First-principles data

## polar orthorhombic ZrO2 (space group 29) with cation-site Y at 6.25% and compensating O vacancies on 1.56% of the O sublattice, clamped to the polar phase's (111) plane at 0% biaxial strain, in its own lowest orientation, one quasi-random Zr30Y2O63 cell
DFT-PBEsol results
remark: not checked against measurements
energy above the polar Pca2_1 film: 0.0 meV per formula unit

## ZrO2 in the polar orthorhombic Pca2_1 phase, clamped to the polar phase's (111) plane at +1% biaxial strain, in its own lowest orientation
r2SCAN+rVV10 results
remark: not checked against measurements
energy above the polar Pca2_1 film: 0.0 meV per formula unit